Calculated properties

LaNbSe4 (space group I41/a)
functional: PET-MAD-S 1.6 (machine-learned potential)
volume: 28.5 Å³ per atom